Computed values

compound  case  functional  remark  result
hydroxylated monoclinic HfO2(-111), with 2.3 terminal OH and 2.3 bridging OH per nm²  reaction Ru(EtCp)2 → Ru(EtCp)* + EtCp* (Ru(EtCp)2 = bis(ethylcyclopentadienyl)ruthenium), 1.31 nm² cell, gas at 10 Pa  transition-state theory on optB88-vdW//r2SCAN+rVV10  r2SCAN+rVV10 missed its lab check on sticking probabilities; the product can fall back, so it assumes a further step that takes 1 s; with estimated vibrations  log10(r_net / s⁻¹) per site at 150 °C, competing reactions neglected -21.5; log10(r_net / s⁻¹) per site at 250 °C, competing reactions neglected -20.1; log10(r_net / s⁻¹) per site at 350 °C, competing reactions neglected -19.1; log10(r_net / s⁻¹) per site at 450 °C, competing reactions neglected -18.4
methylated amorphous SiO2 (a model of SiOCH), with 2.8 Si-CH3 and 1.4 OH per nm²  reaction O-H* + Si(NCO)4 → O-Si(NCO)3* + HNCO, 1.45 nm² cell, gas at 10 Pa  transition-state theory on rev-vdW-DF2//r2SCAN+rVV10  this method missed its lab check on sticking probabilities; one patch of a glass that a learned potential made; the slab may have a lower form  log10(r_net / s⁻¹) per site at 150 °C, competing reactions neglected -9.6; log10(r_net / s⁻¹) per site at 250 °C, competing reactions neglected -8.3; log10(r_net / s⁻¹) per site at 350 °C, competing reactions neglected -7.4; log10(r_net / s⁻¹) per site at 450 °C, competing reactions neglected -6.8
bare TiN(100) surface  reaction MoCl5 → MoCl4* + Cl* at a full inhibitor layer of benzenethiol (bound by PhSH → C6H5S* + ½ H2; 2.8 per nm²), supercell area 1.78 nm², p_gas = 10 Pa  transition-state theory on optB88-vdW//r2SCAN+rVV10  not checked against measurements; a lower path may exist; from a constrained structure, not a true saddle; the inhibitors move aside, over an unknown barrier; the rate leaves out the wait in a deeper state, so may be far too fast; the top may be a constrained point on the way into the layer; with estimated vibrations  activation energy for reaction out of the adsorbed state from the Arrhenius equation at 400 °C 2.09 eV; log10(k/s⁻¹) from the adsorbed state at 400 °C -1.1; log10 of the rate constant of the reverse reaction in s⁻¹ at 400 °C -1.3; log10 of the reactive sticking coefficient at 400 °C -0.4